monoclinic Ag3PdBr2Cl6 in C2/m
functional: HSE06 hybrid DFT
calculated gap of one spin: 0.95 eV